When O substituting for N (site 1 of 5) in Hf3TiN4 (C2/m) (1 in 24) is calculated with LDA, the density of states within about 0.4 eV of the Fermi energy is 0.367 states/eV per atom.
We ran r²SCAN on the point defect V<sub>Zr</sub><sup>×</sup> in Zr<sub>2</sub>C (dizirconium carbide) (P-3m1, trigonal) (27-atom supercell) and found that its density of states within about 0.4 eV of the Fermi energy is 0.742 states/eV per atom.
We ran HSE06 on a neutral O interstitial in La4RhPd (P4/mcc) (24-atom cell) (remark: doubtful: the average over energy may be far from the value at the Fermi level itself, and can even change the other way) and found that its density of states within about 0.4 eV of the Fermi energy is 0.885 states/eV per atom.
We ran PBEsol on a neutral La-on-Ba antisite in BaLaBi (I4/mmm) (30-atom cell) and found that its density of states within about 0.4 eV of the Fermi energy is 1.178 states/eV per atom.
When the point defect Ga<sub>Sn</sub> in Hf<sub>4</sub>SnC<sub>2</sub>Bi (P-6m2, hexagonal) (on 1 of 4 sublattice sites) is calculated with vdW-DF3-opt2, the density of states within about 0.4 eV of the Fermi energy is 0.396 states/eV per atom.
When the point defect Cu<sub>Ni</sub> in B20 nickel monosilicide (on 1 of 16 sublattice sites) is calculated with HSE06 (remark: doubtful: the average over energy may be far from the value at the Fermi level itself, and can even change the other way), the density of states within about 0.4 eV of the Fermi energy is 0.264 states/eV per atom.
When the point defect Ag<sub>In</sub> (site 1 of 4) in CaY<sub>2</sub>In<sub>9</sub> (P4/mmm, tetragonal) (on 1 of 18 sublattice sites) is calculated with r2SCAN-L, the density of states within about 0.4 eV of the Fermi energy is 0.428 states/eV per atom.
We ran LDA on Pd<sub>3</sub>Ge (I4/mcm, tetragonal) and found that its density of states within about 0.4 eV of the Fermi energy is 0.349 states/eV per atom.
We ran SOGGA on ScTiRu<sub>6</sub>B (F-43m, cubic) and found that its density of states within about 0.4 eV of the Fermi energy is 1.188 states/eV per atom and its mixing enthalpy with respect to Fm-3m Sc<sub>2</sub>Ru<sub>6</sub>B and Fm-3m Ti<sub>2</sub>Ru<sub>6</sub>B is 8.177 meV atom⁻¹.
When the point defect Fe<sub>Au</sub> (next to 9 Au and 3 Sn) in Au<sub>5</sub>Sn (R32, rhombohedral) (on 1 of 20 sublattice sites) is calculated with HSE12, the density of states within about 0.4 eV of the Fermi energy is 0.199 states/eV per atom, the degree of spin polarisation around E<sub>F</sub> is -11.05 %, the total spin moment per cell is 3.95 μ_B and the largest on-site spin moment is 3.724 μ_B.
When the point defect Al<sub>Cu</sub><sup>×</sup> in AgCuAl<sub>6</sub> (Fm-3m, cubic) (32-atom supercell) is calculated with WC, the density of states within about 0.4 eV of the Fermi energy is 0.401 states/eV per atom.
When La3Bi2Te (Immm) is calculated with HSE06, the density of states within about 0.4 eV of the Fermi energy is 0.328 states/eV per atom.
When the point defect V<sub>N</sub><sup>×</sup> in Sr<sub>2</sub>RuGaN (P4/mmm, tetragonal) (30-atom supercell) is calculated with r2SCAN+SOC, the density of states within about 0.4 eV of the Fermi energy is 0.570 states/eV per atom.
We ran mBEEF on the point defect Rh<sub>Ti</sub> (8-fold site) in Ti<sub>5</sub>Si<sub>3</sub> (pentatitanium trisilicide) (P6<sub>3</sub>/mcm, hexagonal) (on 1 of 20 sublattice sites) and found that its density of states within about 0.4 eV of the Fermi energy is 0.678 states/eV per atom.
We ran HSE06 on GeBiGaTe4 (C2/m) and found that its density of states within about 0.4 eV of the Fermi energy is 0.232 states/eV per atom.
When the point defect Ge<sub>Ti</sub> in L12 TiRh<sub>3</sub> (on 1 of 8 sublattice sites) is calculated with MS-B86bl, the density of states within about 0.4 eV of the Fermi energy is 0.800 states/eV per atom.
When the point defect As<sub>Si</sub> (5-fold site) in CaZn<sub>4</sub>Si<sub>3</sub> (P4/mmm, tetragonal) (8.33% As doping) is calculated with LDA, the density of states within about 0.4 eV of the Fermi energy is 0.202 states/eV per atom.
When C14 NbCo2 (P63/mmc) is calculated with mBEEF, the density of states within about 0.4 eV of the Fermi energy is 1.179 states/eV per atom, the degree of spin polarisation around E<sub>F</sub> is -9.11 % and the largest on-site spin moment is 1.677 μ_B.
When the point defect As<sub>Ge</sub> in CaPtGeSi<sub>2</sub> (I4mm, tetragonal) (on 1 of 9 sublattice sites) is calculated with PBEsol, the density of states within about 0.4 eV of the Fermi energy is 0.284 states/eV per atom.
When the point defect V<sub>Mo</sub><sup>×</sup> in Ta<sub>2</sub>WMoN<sub>4</sub> (P2/m, monoclinic) (32-atom supercell) is calculated with PBEsol, the density of states within about 0.4 eV of the Fermi energy is 0.340 states/eV per atom.
We ran r²SCAN on the point defect V<sub>La</sub><sup>×</sup> in La<sub>2</sub>Cr<sub>2</sub>C<sub>3</sub> (C2/m, monoclinic) (28-atom supercell) and found that its density of states within about 0.4 eV of the Fermi energy is 0.569 states/eV per atom.
We ran HSE06 on the point defect Au<sub>Ag</sub><sup>×</sup> in Ba<sub>8</sub>AuAg<sub>3</sub> (R-3m, rhombohedral) (24-atom supercell) and found that its density of states within about 0.4 eV of the Fermi energy is 0.864 states/eV per atom.
When ZrPt<sub>8</sub> (C2/m, monoclinic) is calculated with optPBE-vdW, the density of states within about 0.4 eV of the Fermi energy is 0.833 states/eV per atom.
When the point defect V<sub>Ge</sub><sup>×</sup> in TiIrGe (Pnma, orthorhombic) (24-atom supercell) is calculated with HSE06, the density of states within about 0.4 eV of the Fermi energy is 0.363 states/eV per atom.